{"formula": "SiGe (F-43m) with Cd on 1.56% of the Ge sites (3.7×10²⁰ cm⁻³)", "case": "ordered alloy, periodic array of neutral dopants, at the undoped r2SCAN lattice, no spin-orbit coupling", "xc": "TASK on r2SCAN geometries", "remark": "not checked against measurements; its carriers are neither clearly free nor bound", "energy separation of the L valley from the lowest conduction band minimum in the undoped crystal [eV]": 0.541, "Δ(E_L − E_c) of the L conduction valley on doping [eV]": -0.010}
{"formula": "H_i defect in amorphous In-Sn-Zn oxide, cation ratio In:Sn:Zn = 1:1:1", "case": "charge -1, as a hydroxyl whose O is bonded to Zn at 1.95 Å, Zn at 2.16 Å, In at 2.28 Å, with the next O 1.91 Å from H", "xc": "r2SCAN", "remark": "a learned potential made the glass; this method's wavenumbers just missed their lab check", "calculated harmonic O-H stretch frequency [cm⁻¹]": 3573, "O–H bond distance [angstrom]": 0.974, "Bader charge of H [e]": 0.60}
{"formula": "a free-standing (11-20) film of 10 cation layers cut from wurtzite (P63mc) AlN", "case": "with 4 H2O taken up on each face per 27 Å² cell", "xc": "r2SCAN+rVV10", "remark": "not checked against measurements; some molecules are loosely bound and turn easily; sensitive to the arrangement of H; the k-mesh can miss a band edge", "IP (average of both sides) [eV]": 6.03, "mean electron affinity of the two faces [eV]": 1.04}
{"formula": "a-InGaO (In:Ga = 1:1)", "case": "O atom (bonded to 1 In and 2 Ga; 3.74 Å from the defect) at interstitial H (charge +1; as a hydroxyl; nearest metals In at 2.6 Å, In at 2.6 Å, In at 3.0 Å, In at 3.4 Å and In at 3.4 Å)", "xc": "LAK on r2SCAN geometries", "remark": "such values missed their lab check; a learned potential made the glass", "¹⁷O quadrupole coupling C_Q (eQV_zz/h) [MHz]": 4.72}
{"formula": "Si_3≡C• defect near the interface of SiO2 on the polar faces of 4H-SiC", "case": "0.8 Å into the 4H-SiC from interface 2, the C face, (000-1), of 4H-SiC against SiO2, total charge +1, reaction: C-H → bare C + H in a nearby bond", "xc": "HISS", "remark": "one path at one site in one model; the same calculation in HSE06 missed its lab check", "energy of the transition state relative to the neutral passivated site alone and a hole at the valence edge of 4H-SiC [eV]": 3.01}
{"formula": "zinc-blende ZnS", "sg": "F-43m", "case": "Al on Zn's site next to Na on Zn's site, charge 0, Cs symmetry, local vibrational mode: the 5th highest of 5 found about its light atoms, mostly of atoms other than the defect's Al, in a phonon gap", "xc": "r2SCAN", "remark": "the defect has a further local mode, which wasn't calculated", "fractional contribution to the kinetic energy of the mode from one sulfur atom located 2.22 Å from the defect aluminum": 0.15, "KE(S)/KE(mode) for S at 2.29 Å from defect Al (higher ratio of 2 such atoms)": 0.13, "fraction of the mode's kinetic energy on a nearby S atom (largest contribution among 3 such atoms)": 0.12, "kinetic energy distribution (KED) fraction for the more weakly contributing of 2 S atoms located 2.29 Å from the defect Al": 0.10, "fractional contribution of a nearby sulfur atom to the kinetic energy of the mode (2nd highest of 3 such contributions)": 0.10, "squared amplitude of the normalized mass-weighted eigenvector on a nearby S atom (3rd largest value among 3 such atoms)": 0.09}
{"formula": "the reaction NH2NH* → NH2* + NH* on Ni(111)", "xc": "harmonic transition-state theory on optB88-vdW//rev-vdW-DF2", "remark": "the same calculation in rev-vdW-DF2 missed its lab check on barriers", "log10 k_f(200 °C) in s⁻¹": 7.9, "log10 k_f(300 °C) in s⁻¹": 8.9, "log10 k_f(400 °C) in s⁻¹": 9.6, "log10 k_b (s⁻¹ per site, unit coverages) at 300 °C": -3.6}
{"formula": "noncrystalline SiO2 with a mixed termination of Me3SiO (2.1 per nm²) and OH (2.1 per nm²)", "case": "etch step (*O)3Si(OSi(CH3)3) + HF(g) + NH3(g) → (*O)2SiF(OSi(CH3)3) + *OH + NH3(g) (HF breaking the Si-O back bond, with NH3 as the proton's relay), at the Si that starts bonded to O at 1.59, O at 1.61, O at 1.65 and O at 1.65 Å, whose 1.61 Å bond breaks, 1.45 nm² cell", "xc": "rev-vdW-DF2//r2SCAN+rVV10", "remark": "r2SCAN+rVV10 missed its lab check on barriers; a better way to the gas may need less; one patch of a glass that a learned potential made; one site of one small amorphous model", "effective activation energy E_a,eff (largest rise from any state to any subsequent state, desorption included) [eV]": 1.32}
{"formula": "Si-C bond breaking by aqueous F⁻/NH4⁺ etchant in the Si(OH)F2-CH3 cluster model of low-k carbon-doped oxide", "case": "3 further explicit waters, etchant at 1 mol/L, its parts already together, associative path", "xc": "r2SCAN-D4/SMD//B3LYP-D4", "remark": "this method missed its lab check", "free energy of the pre-reaction complex with respect to the isolated reactants at 25 °C [kJ/mol]": 9.8, "ΔG‡(TS1) vs. separated reactants (Si–F formation, 25 °C) [kJ/mol]": 28.0, "free energy of intermediate 1 (adduct) at 25 °C with respect to the separated reactants [kJ/mol]": 9.6, "TS2 free energy at 25 °C referenced to infinitely separated reactants (Si-O bond forming, 2 H transfers) [kJ/mol]": 115.8, "free energy of intermediate 2 (an adduct) with respect to the isolated reactants at 25 °C [kJ/mol]": 104.0, "Gibbs free energy of TS3 (2 H transfers) relative to the separated reactants at 25 °C [kJ/mol]": 114.5}
{"formula": "a 2-atom Re cluster on monolayer 1T-SnS2", "case": "lowest form found, including any reaction with the surface", "xc": "r2SCAN+rVV10", "remark": "this method missed its lab check; it reacts with the surface, and a lower structure may well be missing", "energy per atom relative to the bulk metal [eV]": 2.27, "mean adsorption energy per atom relative to free atoms (positive = exothermic) [eV]": 5.69}
{"formula": "β-SiC", "case": "Zn_Si center, 3C polytype, charge 0, spin 1, about C3v symmetry, nucleus: C with 3 Si at 1.85 to 1.87 Å and 1 Zn at 2.09 Å, with the most spin, mean of 3 alike", "xc": "PBEsol on HSE06 geometries", "isotropic HFCC for ¹³C [MHz]": 12.7, "dipolar ¹³C hyperfine coupling constant T (A∥ = a_iso + 2T) [MHz]": 13.1, "local spin population from Voronoi analysis [electrons]": 0.304}
{"formula": "SiO2/Si(001) (model 2)", "case": "Si dangling bond (backed by three Si, a model of the Pb1 centre) with added H near the interface, 1.1 Å into the Si from interface 2", "xc": "r2SCAN", "remark": "one site in one model; a lower structure may be missing; the same calculation in HSE06 missed its lab check", "E_b(H) at constant q = 0 (vs. free H atom, E_b > 0 means bound) [eV]": 3.32, "binding energy relative to an isolated H atom with the Fermi level at the Si valence band maximum (positive = bound) [eV]": 3.32, "BE relative to gas-phase atomic H (E_F = (E_C + E_V)/2 of Si, positive = favorable binding) [eV]": 3.32, "E_b vs. free H atom (E_F = E_C of Si, positive if bound) [eV]": 3.32}
{"formula": "amorphous In2O3", "case": "O atom (bonded to 3 In at 2.03 to 2.15 Å) (the higher in coupling of 2 such), defect-free, quenched sample 7", "xc": "r2SCAN with semicore states", "remark": "such values missed their lab check; a learned potential made the glass", "¹⁷O quadrupole coupling C_Q (eQV_zz/h) [MHz]": 4.35}
{"formula": "reaction of Mo(CH3O)F5 with CH3OH to form Mo(CH3O)2F4 and HF in the gas phase", "xc": "transition-state theory with Eckart tunneling on r2SCAN-D4//ωB97X-D3(BJ)", "remark": "the same calculation in ωB97M-V missed its lab check on rates", "common logarithm of the high-pressure limiting rate coefficient in cm³ molecule⁻¹ s⁻¹ at 100 °C": -20.0, "common logarithm of the high-pressure limiting rate coefficient in cm³ molecule⁻¹ s⁻¹ at 200 °C": -19.0, "common logarithm of the high-pressure limiting rate coefficient in cm³ molecule⁻¹ s⁻¹ at 300 °C": -18.4, "common logarithm of the high-pressure limiting rate coefficient in cm³ molecule⁻¹ s⁻¹ at 400 °C": -17.9}
{"formula": "loss of one H atom from adsorbed AlH3 to the surface, forming AlH2* and H*, on Al-terminated NiAl(100)", "xc": "harmonic transition-state theory on RPBE//rev-vdW-DF2", "log10 k_f(200 °C) in s⁻¹": 9.7, "log10 k_f(300 °C) in s⁻¹": 10.4, "log10 k_f(400 °C) in s⁻¹": 10.9, "log10 k_b (s⁻¹ per site, unit coverages) at 300 °C": 7.8, "common logarithm of the reaction probability per molecule striking the surface from the gas at 300 °C": 0.0}
{"formula": "amorphous In-Ga-Zn oxide (In:Ga:Zn = 4:2:3)", "case": "O atom (neighbours In at 2.09 Å (which has 5 O), In at 2.21 Å (6 O), In at 2.27 Å (6 O), In at 2.28 Å (6 O)), defect-free, quenched sample 5, 1 eV broadening, energy scale calibrated to ZnO's measured peak", "xc": "r2SCAN with half a core hole", "remark": "not checked against measurements; a learned potential made the glass", "absolute height of the 1st of 4 peaks in the oxygen K-edge absorption spectrum [Mb]": 0.76, "O K-edge absorption cross section at the 2nd of 4 peaks [Mb]": 0.86, "O K-edge XANES peak cross-section (peak 3 of 4) [Mb]": 1.01, "maximum cross-section of the 4th of 4 peaks in the O K-edge absorption spectrum [Mb]": 0.41}